Ag₂MgTe₂ (P3̄m1) was studied in HSE06, where its theoretical bandgap equals 1.31 eV.